Crystal	Symmetry	System	Theory	Surface energy per unit area [J m⁻²]
ordered Hg0.5Zn0.5S (0 1 0) surface	Pna21	11.9 Å thick layer	SevenNet-0+D3(BJ) (machine-learned potential)	0.46